First-principles data

r2SCAN+SOC run on Rb2LiGa3F12 (R-3m, #166) finished: spin splitting of the valence band = 0.00 meV, valence-band linear Rashba/Dresselhaus spin-splitting coefficient = 0.00 eV Å, SOC-induced conduction-band spin splitting = 0.00 meV, k-linear conduction-band spin-splitting coefficient = 0.00 eV Å
r²SCAN run on Sr3In3Sn2 (Cmcm, #63) finished: real dielectric function ε_1(633 nm) = 5.9, Im(ε) at 633 nm = 26
r²SCAN run on La3InB (Pm-3m) finished: formation energy per atom = -0.27 eV/atom
r2SCAN+rVV10 run on Cd3GeBr8 (R-3m, #166) finished: electron effective mass m* = 0.33 m0
r²SCAN run on ZrIrCuSn (F-43m) finished: Zr 4d PDOS per atom integrated over occupied states = 3.2, zirconium 4d band centre (filled states only, valence band top at zero) = -2.77 eV, Ir 5d PDOS per atom integrated over occupied states = 8.1, iridium 5d band centre (filled states only, valence band top at zero) = -2.97 eV, Cu 3d PDOS per atom integrated over occupied states = 9.8, copper 3d band centre (filled states only, valence band top at zero) = -3.21 eV
r²SCAN run on AgGaGe2O6 (C2/c, #15) finished: electron effective mass m_e* at 18° from the (001) normal = 0.32 m0, electron effective mass along b = 0.38 m0, effective mass of electrons at an angle of 18° to the crystallographic a axis = 0.39 m0
r²SCAN run on Mn2RhAuN (P4/mmm, #123) finished: computed band-gap energy (incl. SOC) = 0.00 eV
r²SCAN run on YRh6Ga5 (Cmmm, #65) finished: principal component of the electric field gradient at the yttrium site = 1.25 ×10²¹ V/m², η_Q(Y) = 0.48